{"formula": "Fe₂As", "sg": "P4/nmm", "case": "(100)-oriented surface, 8.9 Å thick film", "xc": "MACE-MPA-0 (machine-learned potential)", "surface energy σ [J m⁻²]": 1.1}
{"formula": "tetragonal WSi2", "sg": "I4/mmm", "case": "(001) surface, 7.8 Å film", "xc": "GGA-PBE", "remark": "doubtful: it includes the strain energy of another functional's geometry", "surface energy σ [J m⁻²]": 2.5}
{"formula": "Ta₂O₅", "sg": "Cmmm", "case": "(010)-oriented surface, 6.6 Å thick film", "xc": "GGA-PBE", "surface energy σ [J m⁻²]": 0.6}
{"formula": "face-centered cubic Pd", "case": "(001)-oriented surface, 11.7 Å thick film", "xc": "MEAM (force field)", "surface energy σ [J m⁻²]": 1.7, "experimental value": "Pd (fcc, Fm-3m): mean surface energy = 2.1 J/m²"}
{"formula": "Nb₂CN", "sg": "C2/m", "case": "(010)-oriented surface, 4.7 Å thick film", "xc": "PET-OMat-S (machine-learned potential)", "surface energy σ [J m⁻²]": 2.4}
{"formula": "L10 PdPt", "sg": "P4/mmm", "case": "(101) surface, 11.4 Å film", "xc": "r2SCAN+rVV10", "remark": "doubtful: it includes the strain energy of another functional's geometry", "surface energy σ [J m⁻²]": 2.0}
{"formula": "ordered Mg₀.₅Zn₀.₅Se", "sg": "R3m", "case": "(11-20)-oriented surface, 10.2 Å thick film", "xc": "PBEsol+D3(BJ)", "remark": "doubtful: it includes the strain energy of another functional's geometry", "surface energy σ [J m⁻²]": 0.7}
{"formula": "Ir2B3", "sg": "C2/m", "case": "(100) surface, 20.9 Å film", "xc": "optB88-vdW", "remark": "doubtful: it includes the strain energy of another functional's geometry", "surface energy σ [J m⁻²]": 1.7}
{"formula": "GaSc₂N₃", "sg": "Cmc2₁", "case": "(100)-oriented surface, 10.7 Å thick film", "xc": "GGA-PBEsol", "surface energy σ [J m⁻²]": 1.6}
{"formula": "Mo₂W", "sg": "P-3m1", "case": "(10-10)-oriented surface, 7.6 Å thick film", "xc": "GGA-PBE", "remark": "doubtful: it includes the strain energy of another functional's geometry", "surface energy σ [J m⁻²]": 3.1}
{"formula": "GaInAlN3", "sg": "C2/m", "case": "(100) surface, 15.0 Å film", "xc": "LDA", "remark": "doubtful: it includes the strain energy of another functional's geometry", "surface energy σ [J m⁻²]": 2.3}
{"formula": "Al₃Cu₂", "sg": "P-3m1", "case": "(0001)-oriented surface, 15.0 Å thick film", "xc": "EAM (force field)", "surface energy σ [J m⁻²]": 1.0}